formula; space group; case; functional; volume [Å^3/atom]
Cs2GaCl5; I4mm, No. 107; -; BLYP; 40.1
Si2GeSn; P3m1, No. 156; at 1.5 GPa; OFR2; 23.3
SrAlSi2; P-3m1; -; SG4; 22.2
Pt4Ni; C2/m, No. 12; -; r2SCAN; 14.6
half-Heusler TiCoSb; -; -1% uniaxial strain along [110]; r²SCAN-L; 16.7
NaHSe; P21/m; -; AM05; 19.7
In3Al4P7; R3m; -; HISS+SOC; 22.3
Ge3C; R-3m, No. 166; +2.4% biaxial strain in the (0001) plane; HSE06; 17.9